Simulation summary

SevenNet-l3i5 (machine-learned potential) predicts that Zr3HfC4 in C2/m, no. 12 (+3% biaxial strain in the (010) plane) has a volume of 13.6 Å³/atom. DFT (PBE) predicts that Li2I3 in R-3c, no. 167 (on the lattice of Ag2I3) has a calculated band gap of 0.00 eV.